Within LAK on r²SCAN geometries, an O atom (neighbours Ga at 1.82 Å (which has 4 O), In at 2.15 Å (4 O), Zn at 2.16 Å (5 O), Zn at 2.28 Å (4 O); 2.67 Å from the defect) at an O vacancy with one H 2.8 Å away (charge 0; as H on metal; the missing O was bonded to 1 In, 1 Ga and 2 Zn; the metals nearest to the vacant site are Ga at 2.0 Å, In at 2.0 Å, Zn at 2.2 Å, Zn at 2.5 Å and In at 3.6 Å) in amorphous In-Ga-Zn oxide (In:Ga:Zn = 3:2:1) (remark: a learned potential made the glass; it may ionize in a larger cell; this form is never the stable one in HSE06) is found to have a net s spin on the atom (in its PAW sphere) of 0.004 electrons and a net p spin on the atom (in its PAW sphere) of 0.041 electrons.

Within PBEsol on HSE06 geometries, a substitutional Na atom in cubic diamond (C) (charge -1, spin 1, approx. C2v) (remark: not a gapped ground state in this method) is found to have a net spin on all the C atoms of 1.89 electrons and a net spin on all the Na atoms of 0.11 electrons.

gaseous Rh(CO)4 (name: tetracarbonylrhodium) was studied in binary-encounter-Bethe (BEB) theory on G0W0 levels//ωB97X-D3(BJ) (remark: not checked against measurements), where its electron-impact ionization rate coefficient (Maxwellian electrons, kT = 2 eV) equals 6.5e-16 m³/s, its electron-impact ionization rate coefficient (Maxwellian electrons, kT = 3 eV) equals 4.1e-15 m³/s, its electron-impact ionization rate coefficient (Maxwellian electrons, kT = 5 eV) equals 2.3e-14 m³/s and its electron-impact ionization rate coefficient (Maxwellian electrons, kT = 10 eV) equals 1.1e-13 m³/s.

CH3CNCH(CH2)CH2/NiAl(100) (Al-terminated) was studied in rev-vdW-DF2, where its shortest bond from adsorbate C to surface Al equals 2.06 Å, its shortest bond from adsorbate N to surface Al equals 1.91 Å, its longest C-C bond length within the adsorbate equals 1.55 Å and its longest C-N bond length within the adsorbate equals 1.49 Å.

dissociation of adsorbed C2H2 into CHC* and H* on Ni-terminated δ-Ni2Si(100) (lattice parameters b < a < c) bearing 19.1 Si atoms per nm² (A = 1.05 nm²) was studied in rev-vdW-DF2 (remark: this method missed its lab check on clean surfaces' barriers; the surface itself rearranges; only an estimate, as no saddle converged), where its energy of the transition state less that on the clean surface, both relative to the gas equals -0.14 eV.

Within PBEsol on rescaled r²SCAN geometries, the C-H pair (interstitial C and interstitial H) in Rh in Fm-3m (108-site supercell, 4.67 Å apart, sharing no host neighbours, C beside 6 Rh, H beside 6 Rh) (remark: not checked against measurements) is found to have a binding energy (positive if they attract) of -0.015 eV.

Within ωB97M-V/C-PCM//B3LYP-D4, scission of the Zn-O linkage in Zn(OH)(H2O)2-OIn(OH)2(H2O), a cluster model for an oxide containing In, Ga, Zn or Sn such as IGZO or ITO, by H2C2O4 in water (microsolvated by 3 extra waters, 1 mol/L etchant, metal binds the entering ligand first) (remark: this method missed its lab check; includes the metal's uptake of water; the metal may hold too few waters; forms with a further bridge, which can be much lower, were left out) is found to have a Gibbs energy of the product complex relative to the separated reactants (25 °C) of -95.0 kJ/mol.

Within PBEsol on HSE06 geometries, Hf substituting for Zr next to Y substituting for Zr in monoclinic ZrO2 in #14 (charge +1, spin 1, about C1 symmetry, nucleus: Y with 7 O at 2.17 to 2.37 Å, part of the defect, 2.37 Å from the atom with the most spin) is found to have a net spin on the atom (in its Voronoi cell) of -0.005 electrons.

the aqueous cleavage of the Si-N bond of SiF3-NHSiF3 (a cluster model of silicon nitride) by F⁻ (3 further explicit waters, etchant at 1 mol/L, an alternative to the lowest path found, associative path) was studied in ωB97M-V/SMD//B3LYP-D4 (remark: this method missed its lab check; ωB97M-V's Si-N barriers are far below those from measured etch rates), where its Gibbs energy barrier at 25 °C (largest rise from the reactants or any minimum reached first) equals 57.0 kJ/mol.

Within rev-vdW-DF2//r²SCAN+rVV10, the reaction HF(g) → F(surface) + 1/2 H2(g) on F-covered Ag(100) at a coverage of 6.0 F atoms/nm², starting from the clean surface (cell area 1.33 nm²) (remark: r2SCAN+rVV10 missed its lab check) is found to have a mean reaction energy (from zero up to this coverage) of 0.11 eV.

An ordered monolayer of the phosphonic acid C11H25O3P (R-PO(OH)2 → RPO3H* + ½ H2, R = undecyl) on Ir(111) (clean surface) (5.24 × 10¹⁴ molecules/cm², 1 per cell) was studied in optB88-vdW on rev-vdW-DF2 geometries (remark: not checked against measurements; noisy by about 0.05 eV), where its work function of the uncoated surface equals 5.77 eV.

Within r²SCAN+rVV10//rev-vdW-DF2, Mo((CH3)3CN)2(N(CH3)2)2 adsorbed on Mo(321) precovered with 7.8 H per nm² (A = 1.67 nm²) (remark: the same calculation in rev-vdW-DF2 missed its lab check on clean surfaces) is found to have an adsorption energy (negative if bound) of -4.73 eV.

Within HSE06 hybrid DFT, Fe substituting for Ga next to Mg substituting for Ga in β-Ga2O3 (charge 0, spin 2, on the Ga site with 6 O at a mean 2.00 Å and the Ga site with 6 O at a mean 2.00 Å, about C1 symmetry, nucleus: O with 2 Ga at 1.83 to 1.84 Å and 1 Fe at 1.97 Å, 1.97 Å from the atom with the most spin) is found to have a net p spin on the atom (in its PAW sphere) of 0.107 electrons.

Within HSE06-D3(BJ) on r²SCAN+rVV10 geometries, an antiparallel bilayer of MoGe2N4 in AbBcBbA AcCbCcA stacking (atomic planes listed from the bottom, A/B/C for anions and a/b/c for cations) (remark: not checked against measurements; sensitive to the layer spacing, which this method didn't relax) is found to have an energy relative to AbBcBbA BaAcAaB stacking of 130.12 meV per unit cell.

Within r²SCAN with semicore states, a Ga atom (bonded to 5 O at 1.88 to 2.04 Å) in non-crystalline In–Ga–Zn oxide with [In]:[Ga]:[Zn] = 1:2:1 (sample 7, generated by quenching, no defect introduced) (remark: such values missed their lab check; a learned potential made the glass; the sign means little, as η is near 1) is found to have a quadrupole coupling C_Q of ⁷¹Ga of 9.4 MHz.

Within TASK on r²SCAN geometries, Tl-substituted 4H-SiC (P63mc, dopant concentration 7.6×10²⁰ cm⁻³, 1.56% of Si positions) (uncharged dopants in a regular array, each on a hexagonal site next to 4 carbon atoms, r2SCAN lattice as before doping, 3m symmetry at the dopant, SOC ignored) (remark: not checked against measurements; another form is close in energy, and other methods may prefer it; its carriers are neither clearly free nor bound) is found to have a shift on doping of the lowest level into which the conduction band edge splits (minority spin) of 0.020 eV, a spectral weight of the lowest level into which the conduction band edge splits (minority spin) of 30 %, a shift on doping of the second-lowest level into which the conduction band edge splits (minority spin) of 0.071 eV and a spectral weight of the second-lowest level into which the conduction band edge splits (minority spin) of 61 %.

Fe_Al at the As core of the 30° Shockley partial dislocation in AlAs in #216 (Burgers vector 1/6⟨112⟩, line along ⟨110⟩, glide plane (111), core structure: glide set, with its core atoms paired along the line, one defect per 16.1 Å of line) was studied in dielectric-dependent r²SCAN hybrid on r²SCAN geometries (remark: the same calculation in r2SCAN missed its lab check in Si; includes the potential of a charged line, which depends on the cell), where its binding energy to the dislocation (positive if they attract, charge -1) equals 0.62 eV.

Within r2SCAN meta-GGA, a Zn atom (bonded to 4 O; 3.58 Å from the defect) at an O vacancy (charge +2; the missing O was bonded to 2 Ga and 1 Zn; nearest metals Zn at 2.8 Å, Ga at 2.9 Å, Ga at 3.0 Å, Zn at 3.0 Å and Ga at 3.3 Å) in amorphous Ga-Zn-O with Ga:Zn = 1:2 (remark: such values missed their lab check; a learned potential made the glass; includes a lasting rearrangement of the glass) is found to have a quadrupole coupling C_Q of ⁶⁷Zn of 29.8 MHz and a field-gradient asymmetry η of 0.49.

Within TASK, a vacant O site with NH introduced, near the interface of amorphous SiO2 on amorphous InGaZnO4 (in the amorphous InGaZnO4, 3.3 Å away from interface 1) (remark: one site in one model; a metastable level in HSE06; the glass itself may hold the carrier; the passivant doesn't stay bonded at the defect; includes a wider rearrangement of the stack; an unsure charge correction; its depth differs with its charge; the same calculation in HSE06 missed its lab check) is found to have a transition level above valence band of amorphous InGaZnO4 (+6/+5) of 0.17 eV and a transition level above valence band of amorphous InGaZnO4 (+5/+4) of 0.01 eV.

Within r²SCAN ΔSCF, Ti substituting for Mo next to a S vacancy in molybdenite (MoS2) in #194 (2H polytype, at the measured lattice, charge 0, atom: Mo with 5 S at 2.32 to 2.39 Å, 2.5 Å from the defect) (remark: such values missed their lab check, which had only other elements; the ground state's spin is unsure) is found to have a core-level Mo 3d binding-energy shift (relative to the perfect crystal) of -0.48 eV, an initial-state part of the Mo 3d shift (relative to the perfect crystal) of -0.25 eV and a final-state (screening) part of the Mo 3d shift (relative to the perfect crystal) of -0.23 eV.

A Hf atom (bonded to 4 N, and to 2 Ru of the surface) of intact adsorbed Hf(NEt2)4 on adsorbate-free Ru (0001) facet (surface concentration Γ = 0.63 nm⁻²) was studied in r²SCAN+rVV10, where its shortest bond length Hf-N equals 2.13 Å, its longest bond length Hf-N equals 2.18 Å, its shortest bond length Hf-Ru (to the surface) equals 2.84 Å, its longest bond length Hf-Ru (to the surface) equals 2.92 Å and its height above the adsorbate-free surface's top heavy atom equals 2.6 Å.

the reaction Si2Cl6* → 2 SiCl3* on Si-terminated tetragonal MoSi2(112) precovered with 6.5 Cl per nm² (A = 1.24 nm²) was studied in harmonic transition-state theory on RPBE//rev-vdW-DF2 (remark: the surface itself rearranges; the layer rearranges into a higher form than its reference, and a lower one may exist; may include a further rebuilding of the surface; a lower path, on which other bonds change too, may exist; may be too fast, as any rise to the separated fragments isn't counted), where its log10 of the reaction probability per collision from the gas (300 °C, if the layer doesn't block it) equals -58.0.

Within rev-vdW-DF2, the transition state for diffusion of P into the Si/Ti-terminated C54-TiSi2(131) surface (axes a < b < c, 1.4 P atoms/nm², between its most stable site up to 2.15 Å deep and that 2.15 to 4.3 Å deep) (remark: the saddle leads to a state with a displaced host atom) is found to have a height of P above the clean surface's top atoms of -3.64 Å, a distance from P to the nearest Si of 2.22 Å, a distance from P to the nearest Ti of 2.32 Å and a Bader charge of P of -1.55 e.

Within r²SCAN ΔSCF on r²SCAN+rVV10 geometries, a C atom (bonded to 3 H and C; one of 6 alike) of intact adsorbed W(NtBu)2(NMe2)2 on bare NiSi(010), in the setting Pnma, whose b is the shortest axis (coverage 0.44 per nm²) (remark: not checked against measurements; the thin slab distorts; the surface is metastable, as it has a lower form; partly dissociated, with a bond stretched by over 18%) is found to have an initial-state part of the C 1s shift (relative to C bonded to 3 H and C in gaseous W(NtBu)2(NMe2)2, after adding the adsorbate-free surface's work function) of 1.35 eV.

Within r²SCAN+rVV10, Ca/Nb co-substituted ZrO2 (monoclinic, P21/c) with cation fractions of 6.25% and 12.5%, respectively (cell and ions relaxed to zero stress, single Zr26Nb4Ca2O64 SQS cell) (remark: not checked against measurements) is found to have a Hill bulk modulus of 164 GPa and a Hill shear modulus of 91 GPa.

Within HSE06 hybrid DFT, interstitial hydrogen close to the interface between Si3N4 and GaN(1-100) (1.3 Å inside a-Si3N4 from interface 2, coordinated by 1 N (q = +1) or 1 Si (q = -1)) (remark: one site in one model; shallow levels aren't counted; its depth differs with its charge) is found to have a stable charge across the gap of GaN of 1 e.

Within binary-encounter-Bethe (BEB) theory on G0W0 levels//ωB97X-D3(BJ), gaseous SnMe(CF3) (name: methyl(trifluoromethyl)tin) (remark: not checked against measurements) is found to have a total electron-impact ionization cross section at 10 eV of 0.177 Å², a total electron-impact ionization cross section at 12 eV of 0.699 Å², a total electron-impact ionization cross section at 15 eV of 1.55 Å², a total electron-impact ionization cross section at 20 eV of 3.84 Å², a total electron-impact ionization cross section at 30 eV of 7.57 Å² and a total electron-impact ionization cross section at 50 eV of 10.9 Å².

interstitial O near the interface of Al2O3 on As-terminated In0.5Ga0.5As(001) (0.0 Å into the amorphous Al2O3 from interface 1, the upper As-terminated (001) face of In0.5Ga0.5As against Al2O3, bonded to 2 Al + 1 Ga at charge 0, bonded to 2 Al at charge -2) was studied in HISS (remark: one site in one model; shallow levels aren't counted; the defect moves or rebonds away from this site), where its stable charge across the gap of In0.5Ga0.5As equals 0.00 e.

Within LAK on r²SCAN geometries, an In atom (neighbours O at 2.07, 2.09, 2.14 and 2.27 Å; H at 1.98 Å; nearest metal Zn at 3.17 Å; 1.98 Å from the defect) at an O vacancy with one H 2.6 Å away (charge -1; as H on metal; the missing O was bonded to 2 In and 1 Zn; the metals nearest to the vacant site are In at 1.5 Å, In at 1.9 Å, Zn at 3.3 Å, Zn at 3.4 Å and Zn at 3.5 Å) in underdense amorphous InGaZnO4 of density 5.53 g/cm³ (remark: such values missed their lab check, which had only other elements; a learned potential made the glass; the structure isn't a minimum in HSE06; metals trap two of the electrons, and in HSE06 such forms are almost never as stable as charge +1) is found to have a quadrupole coupling C_Q of ¹¹⁵In of -245 MHz and a field-gradient asymmetry η of 0.41.

Within RPBE molecular dynamics, one impact of a neutral 25 eV Ar atom on β-Si3N4(0001) with 6.0 F and 6.0 NH per nm² (incident along the normal, on a line that passes 0.15 Å from H 0.7 Å above the top and 0.52 Å from N 0.2 Å below the top, slab at 0 K) (remark: not checked against measurements; one trajectory, not a mean) is found to have a greatest depth of the Ar (below the host's highest atom, negative above it) of -0.12 Å and a greatest recoil energy of any of the slab's atoms of 4.86 eV.

Within DFT-LDA, Li+Ta co-substituted rocksalt AlN (cation-site fractions: 8.33% Li, 8.33% Ta) (cell and ions relaxed to zero stress, single Al40Li4Ta4N48 SQS cell) (remark: the same calculation in r2SCAN+rVV10 missed its lab check) is found to have an energy relative to the wurtzite phase of 2.3 meV per formula unit.

Within GGA-PBEsol, Ge substituting for Al at the Σ3 (111)[1-10] symmetric tilt grain boundary in RhAl with the CsCl structure (1 solute atom per 0.61 nm²) (remark: not checked against measurements) is found to have a segregation energy from a substitutional site in bulk RhAl (negative if bound) (most stable site) of -0.77 eV.